Simulation summary

Formula  Space group  Method  Mean atomic volume [Å^3/atom]
ordered Hf0.5Zr0.5O2  No. 115  vdW-DF  11.8